According to r²SCAN, Cu3Se2 in #8 (remark: doubtful) has a N(E) within ~0.4 eV of EF of 0.564 states/eV per atom. According to LDA, AgInSe2 in #156 has a wavenumber of the lowest-lying optical phonon at the Brillouin zone centre (negative if imaginary) of 26.51 1/cm.